formula  symmetry  system  theory  defect formation energy [eV]
Sr7Zr(BO3)6  R-3, #148  neutral Zr vacancy, Zr-rich growth conditions  r2SCAN meta-GGA  15.1
L12 Cu3Al  -  neutral Al vacancy, Al-rich growth conditions  r2SCAN meta-GGA  1.8
Rb2CdP2O7  P21/c  neutral Cd vacancy, Cd-rich  r2SCAN meta-GGA  6.4
Ga4Al5  Cmmm, #65  neutral Al vacancy, 2c position, (x, y, z) = (0.5, 0, 0.5), aluminum-rich environment  r2SCAN meta-GGA  -0.1